r²SCAN+rVV10 gives In3PTe3 (space group Pmn21) a K<sub>0</sub> of 35 GPa.
r2SCAN gives TiZnBi (space group I4/mmm, no. 139) a K<sub>0</sub> of 71 GPa.
r2SCAN gives TiTaSb (space group I4/mmm, no. 139) a K<sub>0</sub> of 120 GPa.
r2SCAN gives PtGeSe (space group Pca21) a K<sub>0</sub> of 134 GPa.